{"formula": "Pd8CuIn2", "sg": "No. 12", "xc": "SevenNet-l3i5 (machine-learned potential)", "softest optical mode frequency at q = 0 (negative if unstable) [cm^-1]": 56.55}
{"formula": "PtNi2CuAl2", "sg": "No. 99", "xc": "GGA-PBEsol", "softest optical mode frequency at q = 0 (negative if unstable) [cm^-1]": 113.6}
{"formula": "RhNi5Cu6", "sg": "No. 10", "xc": "GGA-PBEsol", "softest optical mode frequency at q = 0 (negative if unstable) [cm^-1]": 98.49}
{"formula": "Cs2ThH2S4", "sg": "No. 2", "xc": "GGA-PBEsol", "softest optical mode frequency at q = 0 (negative if unstable) [cm^-1]": 35.28}
{"formula": "HgP2", "sg": "No. 194", "xc": "GGA-PBEsol", "softest optical mode frequency at q = 0 (negative if unstable) [cm^-1]": 13.73}
{"formula": "Sr4Au2N", "sg": "I4/mmm", "xc": "SevenNet-0 (machine-learned potential)", "softest optical mode frequency at q = 0 (negative if unstable) [cm^-1]": 32.91}
{"formula": "Pt2AgCu4", "sg": "R3m", "xc": "GGA-PBEsol", "softest optical mode frequency at q = 0 (negative if unstable) [cm^-1]": 36.41}
{"formula": "SrAgIn", "sg": "No. 189", "xc": "GGA-PBEsol", "softest optical mode frequency at q = 0 (negative if unstable) [cm^-1]": 60.61}
{"formula": "Ti2TaCu6", "sg": "No. 191", "xc": "EAM (force field)", "softest optical mode frequency at q = 0 (negative if unstable) [cm^-1]": -46.87}
{"formula": "Mg3Pt7", "sg": "No. 12", "xc": "GGA-PBEsol", "softest optical mode frequency at q = 0 (negative if unstable) [cm^-1]": 70.97}
{"formula": "YFeCrSi2", "sg": "No. 119", "xc": "PET-OMat-S (machine-learned potential)", "softest optical mode frequency at q = 0 (negative if unstable) [cm^-1]": 165.8}
{"formula": "Hf4SbAs2P", "sg": "No. 187", "xc": "MACE-MPA-0 (machine-learned potential)", "softest optical mode frequency at q = 0 (negative if unstable) [cm^-1]": 68.97}